Calculated properties

Ga1 Mo1 Tc2 in #131 | r2SCAN meta-GGA | volume 14.4 Å³/atom
fluorite-type PtSn2 in Fm-3m | r2SCAN meta-GGA | theoretical band gap 0.00 eV
Cu3 H3 Pd4 in #146 | r²SCAN+rVV10 | density 10.11 g/cm³ | energy above competing phases 63 meV/atom | cohesive energy 3.77 eV/atom | states at Fermi level 0.27 per eV per atom
Mg6 Si5 Sr3 in #176, (10-13) surface plane | r2SCAN meta-GGA (remark: may be polar) | surface energy 0.87 J/m2
AlB2-type zirconium diboride in #191, (11-20) surface plane | r2SCAN meta-GGA | surface energy 3.58 J/m2
C5 Ga2 Mg2 N10 in #2 | r²SCANh | volume 13.3 Å³/atom
As1 C1 F7 O1 in #2 | rev-vdW-DF2 | volume 13.8 Å³/atom
C1 Ta4 V2 in #227 | r2SCAN meta-GGA (remark: the magnetic order is undecided) | largest atomic moment 0.64 μB | magnetisation 0.00 T | size of the spin polarisation at Fermi level 0.00 % | lead of parallel spins over the best other order -3 meV per magnetic atom